Simulation summary

With PBEsol, we obtain for ScAlNb2O8 in C222 (+3.6% biaxial strain in the (010) plane, other dimensions held) an energy relative to the unstrained cell of 41.79 meV/atom and a mean in-plane stress, positive in tension of 14.20 GPa.

Calculations on ZrTaNbN$_3$ in No. 44 (uniaxially strained by +1% along [100]) with PET-OMat-S (machine-learned potential) yield an energy relative to the unstrained cell of 0.815 meV/atom and a uniaxial stress, positive in tension of 2.349 GPa.

Calculations on hcp Pt in P63/mmc (+4.5% biaxial strain in the (0001) plane, other dimensions held) with EAM (force field) yield an energy relative to the unstrained cell of 99.42 meV/atom and a mean in-plane stress, positive in tension of 20.72 GPa.

With PET-OMat-S (machine-learned potential), we obtain for delafossite LuAgO2 in R-3m (+1.5% uniaxial strain along [11-20]) an energy relative to the unstrained cell of 1.700 meV/atom and a uniaxial stress, positive in tension of 2.347 GPa.